## ScZrFeCo [P4mm]
r2SCAN meta-GGA results
cell parameter a: 3.142 Å
c-axis length: 6.233 Å
mass density: 6.771 g/cm3
mean nearest-neighbor separation: 2.700 Å
average distance d_avg from Fe to the 14 nearest atoms: 2.890 Å